Computed values

compound, symmetry, method, result
hexagonal LaCl₃, -, r²SCAN+rVV10, mean onsite force constant of the lanthanum atoms 126 N/m; mean onsite force constant of the chlorine atoms 69 N/m
MgRuO₄, "P2/c, no. 13", DFT (r2SCAN), mean onsite force constant of the magnesium atoms 140 N/m; mean onsite force constant of the ruthenium atoms 634 N/m; mean onsite force constant of the oxygen atoms 225 N/m
Ba₂GeN₂, "Cmce, no. 64", DFT (r2SCAN), mean onsite force constant of the barium atoms 76 N/m; mean onsite force constant of the germanium atoms 214 N/m; mean onsite force constant of the nitrogen atoms 125 N/m
Mg₂TaN₃, "C2/c, no. 15", DFT (r2SCAN), mean onsite force constant of the magnesium atoms 159 N/m; mean onsite force constant of the tantalum atoms 539 N/m; mean onsite force constant of the nitrogen atoms 266 N/m
SmCuS2, P21/c, DFT (r2SCAN), mean onsite force constant of the samarium atoms 124 N/m; mean onsite force constant of the copper atoms 60 N/m; mean onsite force constant of the sulfur atoms 118 N/m
Pr₃Si₂S₈I, "C2/c, no. 15", DFT (r2SCAN), mean onsite force constant of the praseodymium atoms 105 N/m; mean onsite force constant of the silicon atoms 322 N/m; mean onsite force constant of the sulfur atoms 146 N/m; mean onsite force constant of the iodine atoms 45 N/m
AgMgF₆, "P1̄, no. 2", DFT (r2SCAN), mean onsite force constant of the silver atoms 589 N/m; mean onsite force constant of the magnesium atoms 159 N/m; mean onsite force constant of the fluorine atoms 118 N/m
EuI₂, "Pnma, no. 62", r²SCAN+rVV10, mean onsite force constant of the europium atoms 60 N/m; mean onsite force constant of the iodine atoms 46 N/m